Simulation summary

MoSn3Se2Te6 (space group #156) was studied in r2SCAN+rVV10, where its energy of formation equals -0.1 eV/atom. Within PBEsol, V4HfCN4 (space group #160) is found to have an energy of formation of -1.2 eV/atom. Within PBEsol, Al4NPAs2 (space group P-4m2) is found to have an energy of formation of -0.5 eV/atom. Within HSE06, K3Rb3H4Br2 (space group C2) is found to have an energy of formation of -0.7 eV/atom. Within r2SCAN, ZnAgRhY3Mg3 (space group #174) is found to have an energy of formation of -0.4 eV/atom. Sn4AgCo2 (space group #166) was studied in PET-OMat-S (machine-learned potential), where its energy of formation equals 0.0 eV/atom. Within r2SCAN, RhCu7 (space group P2/m) (remark: doubtful: it includes the strain energy of another functional's geometry) is found to have an energy of formation of 0.0 eV/atom. Within PBEsol, MgCo2O4 (space group Fd-3m) is found to have an energy of formation of -1.6 eV/atom. Al2Ni3PdHf2 (space group #156) was studied in optPBE-vdW (remark: doubtful: it includes the strain energy of another functional's geometry), where its energy of formation equals -0.7 eV/atom. PtCuMnMg (space group #216) was studied in r2SCAN (remark: not the ground state), where its energy of formation equals -0.5 eV/atom. Within LDA, ZnRh3Ca2 (space group #166) (remark: doubtful: it includes the strain energy of another functional's geometry) is found to have an energy of formation of -0.5 eV/atom. Li4Sr3Si2 (space group #12) was studied in PET-MAD-S 1.6 (machine-learned potential) (remark: doubtful: it relaxed to a cell whose proportions differ from the given one's by over 8%), where its energy of formation equals -0.2 eV/atom. MgIn2O4 (space group Cmce) was studied in PBEsol, where its energy of formation equals -1.8 eV/atom. Within BEEF-vdW, Ni2Pd2Pt4Fe11Mn (space group #107) (remark: doubtful: it includes the strain energy of another functional's geometry) is found to have an energy of formation of 0.0 eV/atom. Within MACE-MPA-0 (machine-learned potential), Zn3MgSeSTe2 (space group #8) is found to have an energy of formation of -0.7 eV/atom. Within MS0, Al3Pt2Ta (space group #123) (remark: doubtful: it includes the strain energy of another functional's geometry) is found to have an energy of formation of -0.8 eV/atom. Within HSE06, Cd3Y3AgCuZn (space group P-6) (remark: doubtful: it includes the strain energy of another functional's geometry) is found to have an energy of formation of -0.4 eV/atom. Bi2TiHf3As2 (space group #156) was studied in r2SCAN, where its energy of formation equals -0.7 eV/atom. Within PET-MAD-S 1.6 (machine-learned potential), ScIn3S6 (space group R-3) is found to have an energy of formation of -1.1 eV/atom. MnCsC3N3 (space group #225) was studied in PBEsol, where its energy of formation equals -0.2 eV/atom. Sn2STe (space group #166) was studied in SCAN+rVV10, where its energy of formation equals -0.3 eV/atom. ZnC2N2S2 (space group #15) was studied in PBEsol, where its energy of formation equals 0.1 eV/atom. RuRh2In3 (space group P4/mmm) was studied in MACE-MPA-0 (machine-learned potential), where its energy of formation equals -0.3 eV/atom. Experimentally, HgSe (F-43m) has a formation enthalpy of -43.3 kJ/mol. tiemannite (HgSe) was studied in vdW-DF3-opt1, where its energy of formation equals -0.1 eV/atom. Within PET-OMat-S (machine-learned potential), LiB3S5 (space group P1) is found to have an energy of formation of -0.6 eV/atom. Within r2SCAN-L, Sn3S4SeTe (space group P3m1) (remark: doubtful: it includes the strain energy of another functional's geometry) is found to have an energy of formation of -0.4 eV/atom. InSH (space group #187) was studied in r2SCAN, where its energy of formation equals 0.1 eV/atom. V2Se3SH2 (space group #8) was studied in PET-OMAD-S+D3(BJ) (machine-learned potential), where its energy of formation equals -0.6 eV/atom. Mo3S4Te2 (space group #156) was studied in HSE06+D3(BJ) (remark: doubtful: it includes the strain energy of another functional's geometry), where its energy of formation equals -0.7 eV/atom. K2NaSbO4 (space group I-4) was studied in LDA (remark: doubtful: it includes the strain energy of another functional's geometry), where its energy of formation equals -1.8 eV/atom. Within r2SCAN, VZnPO6 (space group #8) is found to have an energy of formation of -2.2 eV/atom. Hg4MgS5 (space group #156) (P3m1 order with 20% unlike pairs) was studied in r2SCAN+D4 (remark: doubtful: it includes the strain energy of another functional's geometry), where its energy of formation equals -0.5 eV/atom.